Simulation summary

We ran ωB97M-V//r2SCAN+rVV10 on the reaction Al* + TMEDA(g) → Al(TMEDA)* (TMEDA = tetramethylethylenediamine) at the added Al atom (originally bonded to 5 F) on α-AlF$_{3}$(01$\bar{1}$2) plus one AlF$_{3}$ unit (surface area of 1.92 nm² per cell) (remark: not checked against measurements) and found that its reaction energy of the ligand's uptake is -2.82 eV.
When an ordered monolayer of the thiol C8H18S (R-SH → RS* + H*, R = octyl, H* on a surface anion) on bare AlN(10-10) (4.32 molecules per nm², 2 per cell) is calculated with optB88-vdW on rev-vdW-DF2 geometries (remark: this kind of calculation missed its lab check; such changes were mostly too negative), the change in work function on coating (the step in the vacuum level, with no band bending) is -0.35 eV.